Simulation summary

crystal, case, theory, remark, result
amorphous InGaZnO4, "O atom (bonded to 4 In; 3.32 Å from the defect) at an O vacancy holding two H (charge 0; as two H on metals; the missing O was bonded to 3 In and 1 Zn; nearest metals In at 2.1 Å, In at 2.3 Å, Zn at 2.3 Å, In at 2.4 Å and Zn at 2.9 Å)", DFT (r2SCAN), such values missed their lab check; a learned potential made the glass; includes a lasting rearrangement of the glass, ¹⁷O quadrupolar coupling constant C_Q 1.93 MHz; quadrupolar asymmetry parameter ηQ 0.69
amorphous In-Ga-Zn-O (In:Ga:Zn = 1:1:2), "O atom (bonded to 2 In, 1 Ga and 1 Zn at 1.90 to 2.25 Å), non-defective cell, melt-quench realization 1", LAK on r2SCAN geometries, such values missed their lab check; a learned potential made the glass, ¹⁷O quadrupolar coupling constant C_Q 3.87 MHz
amorphous In-Ga-Zn-O (In:Ga:Zn = 1:3:2), "O atom (bonded to 2 Ga and 1 Zn; 3.08 Å from the defect) at an O vacancy holding one H (charge -1; as H on metal; the missing O was bonded to 3 Ga; nearest metals Ga at 1.6 Å, Ga at 1.8 Å, Ga at 2.1 Å, Ga at 3.4 Å and Ga at 3.6 Å)", HSE06 on r2SCAN geometries, "such values missed their lab check; a learned potential made the glass; metals trap two of the electrons, and in HSE06 such forms are almost never as stable as charge +1", ¹⁷O quadrupolar coupling constant C_Q 6.09 MHz
amorphous indium gallium oxide with an atomic In:Ga ratio of 3:1, "O atom (bonded to 4 In at 2.12 to 2.39 Å), non-defective cell, melt-quench realization 2", r2SCAN with semicore states, such values missed their lab check; a learned potential made the glass, ¹⁷O quadrupolar coupling constant C_Q 3.26 MHz